{"formula": "WTiP2", "sg": "P-3m1", "xc": "r²SCAN", "formation energy [eV per atom]": -0.81}